Simulation summary

Crystal, Symmetry, Functional, Result
LiYbP4O12, C2/c, r2SCAN shifted to the HSE06 gap, refractive index at long wavelengths 1.55; electronic permittivity 2.39; refractive index at 589 nm 1.56; birefringence at long wavelengths 0.028; birefringence at 589 nm 0.029; Abbe number 100
NaTl3Be2F8, P-3m1, r2SCAN shifted to the HSE06 gap, refractive index at long wavelengths 1.70; electronic permittivity 2.91; refractive index at 589 nm 1.73; birefringence at long wavelengths 0.004; birefringence at 589 nm 0.005; Abbe number 34
La2AtBr5, Pm, r2SCAN shifted to the HSE06 gap with spin–orbit coupling, refractive index at long wavelengths 2.12; electronic permittivity 4.49; refractive index at 589 nm 2.20; birefringence at long wavelengths 0.077; birefringence at 589 nm 0.095; Abbe number 17
Ba3Ta2VO9, P-3m1, r2SCAN+U shifted to the HSE06 gap, refractive index at long wavelengths 2.31; electronic permittivity 5.32; refractive index at 589 nm 2.65; birefringence at long wavelengths 0.038; birefringence at 589 nm 0.173; onset of direct absorption at 1 per μm 2.38 eV
LaRhSe3, Pnma, r2SCAN shifted to the HSE06 gap, refractive index at long wavelengths 3.95; electronic permittivity 15.6; refractive index at 589 nm 3.61; birefringence at long wavelengths 0.600; birefringence at 589 nm 0.390; onset of direct absorption at 1 per μm 1.01 eV
Mn2O3Br, Pnma, r2SCAN+U shifted to the HSE06 gap, refractive index at long wavelengths 2.52; electronic permittivity 6.35; refractive index at 589 nm 2.84; birefringence at long wavelengths 0.204; birefringence at 589 nm 0.247; onset of direct absorption at 1 per μm 1.85 eV
SrFeSi4O10, P4/ncc, r2SCAN+U shifted to the HSE06 gap, refractive index at long wavelengths 1.61; electronic permittivity 2.60; refractive index at 589 nm 1.63; birefringence at long wavelengths 0.013; birefringence at 589 nm 0.015; Abbe number 56
CaAg2ZrF8, I-4, r2SCAN shifted to the HSE06 gap, refractive index at long wavelengths 1.60; electronic permittivity 2.56; refractive index at 589 nm 1.61; birefringence at long wavelengths 0.000; birefringence at 589 nm 0.001; Abbe number 60